Simulation summary

| crystal | symmetry | theory | result |
|---|---|---|---|
| Sr2FeSnO6 | P4/mmm | r2SCAN+U | avg. Bader vol. (Sr) 16.0 Å3; avg. Bader vol. (Fe) 6.8 Å3; avg. Bader vol. (Sn) 8.9 Å3; avg. Bader vol. (O) 12.8 Å3 |
| Rb2NaPbBr5 | Cmc21 | r2SCAN+rVV10 | avg. Bader vol. (Rb) 28.6 Å3; avg. Bader vol. (Na) 10.2 Å3; avg. Bader vol. (Pb) 25.9 Å3; avg. Bader vol. (Br) 43.1 Å3 |
| SrPtSbO$_6$ | P312 | DFT-r2SCAN | avg. Bader vol. (Sr) 17.8 Å3; avg. Bader vol. (Pt) 12.0 Å3; avg. Bader vol. (Sb) 9.3 Å3; avg. Bader vol. (O) 15.1 Å3 |
| K$_2$SeS$_2$ | Cmc2$_1$ | r2SCAN+rVV10 | avg. Bader vol. (K) 20.9 Å3; avg. Bader vol. (Se) 28.2 Å3; avg. Bader vol. (S) 32.7 Å3 |